{"compound": "AuLaSe2", "space_group": "Pnnm", "method": "PET-OMat-S (machine-learned potential)", "shear modulus (VRH average) [GPa]": 12.82, "Young's modulus E in the Hill approximation [GPa]": 34.72, "Poisson's ratio (Voigt–Reuss–Hill average)": 0.355, "polycrystalline longitudinal sound velocity [km/s]": 2.844, "polycrystalline transverse sound velocity [km/s]": 1.349, "Debye temperature from elastic constants [K]": 146.9}
{"compound": "rhombohedral Sb2Te3", "space_group": "R-3m", "system": "+1.2% shear strain between [1-100] and [11-20]", "measured": "unstrained Sb2Te3 (tetradymite, R-3m): band gap 0.3 eV (298 K)", "method": "HISS+SOC", "computed E_gap [eV]": 0.00}
{"compound": "Hf2SSe5Sn", "space_group": "P3m1", "system": "uniaxial strain ε = +0.8% along [11-20]", "method": "rVV10", "strain-induced change in total energy [meV atom⁻¹]": 0.515, "stress along the uniaxial loading direction (positive for tension) [GPa]": 0.796}
{"compound": "L12 MnNi3", "space_group": "Pm-3m", "system": "(001) in-plane biaxial strain of +1.6%, no out-of-plane cell relaxation", "measured": "unstrained MnNi3 (Cu3Au(L1_2) type, ordered, Pm-3m): saturation moment per atom 1.1 μB (extrapolated to 0 K, highest reported value)", "method": "TM", "total magnetic moment per atom [μ_B/atom]": 1.31}
{"compound": "Li3O4P", "space_group": "P-3m1", "method": "rVV10", "me* [m0]": 0.63}
{"compound": "GeSi7", "space_group": "Pmm2", "method": "HSE", "computed E_gap [eV]": 1.11}
{"compound": "YHfTaO6", "space_group": "P42nm", "method": "GGA-PBEsol", "remark": "without LO-TO splitting", "top zone-centre optical mode [cm-1]": 813}
{"compound": "Al3As2InSb2", "space_group": "Amm2", "method": "HSE", "computed minimum direct band gap [eV]": 0.946, "hole effective mass (harmonic mean over directions) [m0]": 0.178, "shear modulus (VRH average) [GPa]": 34.18, "Young's modulus E in the Hill approximation [GPa]": 86.29, "Poisson's ratio (Voigt–Reuss–Hill average)": 0.262, "empirical Vickers hardness estimate [GPa]": 5.161}
{"compound": "PtZn", "space_group": "P4/nmm", "method": "GGA-PBEsol", "computed E_gap [eV]": 0.00}
{"compound": "LaFeF6", "space_group": "Fm-3m", "system": "+1.6% biaxial strain in the (110) plane, other dimensions held", "method": "GGA-PBEsol", "computed E_gap [eV]": 1.52}
{"compound": "FeMn4Ni3", "space_group": "Fmm2", "method": "GGA-PBEsol", "remark": "doubtful", "DOS within ~0.4 eV of EF [states/eV per atom]": 1.360, "spin polarisation of the electronic states near the Fermi level [%]": 0.01, "shear modulus (VRH average) [GPa]": 127.7, "Young's modulus E in the Hill approximation [GPa]": 303.9, "Γ-point frequency of the computational cell's topmost phonon branch [cm-1]": 333.1, "largest atomic spin magnetic moment [Bohr magnetons]": 0.792}
{"compound": "Sr3Sb2O8", "space_group": "R-3m", "method": "vdW-DF2", "remark": "doubtful", "hole effective mass (harmonic mean over directions) [m0]": 2.603}
{"compound": "Hf4PtZn", "space_group": "P4/mmm", "method": "SOGGA", "volume per atom [Å3/atom]": 18.7}
{"compound": "In4SSe2Te", "space_group": "Cm", "method": "HSE06+D3(BJ)", "lowest zone-centre optic mode frequency (negative when imaginary) [cm-1]": 41.31}
{"compound": "HgI4SnTl2", "space_group": "C2/m", "method": "OFR2", "hole effective mass (harmonic mean over directions) [m0]": 0.525}
{"compound": "NbW3Ru2C3", "space_group": "P3m1", "method": "r²SCAN", "ΔEf [eV/atom]": 0.08}